Computed values

At the BLYP+D3 level, Zn5C2Te (space group P-62m) shows an energy of formation of 0.3 eV/atom.

At the PBE+U level, Mn3Rb4O6 (space group P-1) shows an energy of formation of -1.8 eV/atom.